DFT (r2SCAN) run on NdRh2Si2 (I4/mmm), (103) surface, ending in Rh over Si finished: azimuthally averaged tensile surface stress = 0.1 N/m
DFT (r2SCAN) run on Sc4O (Cmce), (110) surface, ending in half a plane of O over 2 Sc finished: azimuthally averaged tensile surface stress = 0.3 N/m
DFT (r2SCAN) run on OsAl (Pm-3m), (111) surface, ending in half a plane of Os over Al finished: azimuthally averaged tensile surface stress = 1.6 N/m
DFT (r2SCAN) run on Ti₃Pt₅ (Ibam, orthorhombic), (011) slab, half a layer of Pt termination above half a layer of Pt and Pt finished: azimuthally averaged tensile surface stress = 2.8 N/m